Computed values

With r²SCAN, we obtain for Cu9Mg2Gd (P63/mmc) a bulk modulus of 112 GPa.

Calculations on YPS (Pnma) with r²SCAN yield a bulk modulus of 85 GPa.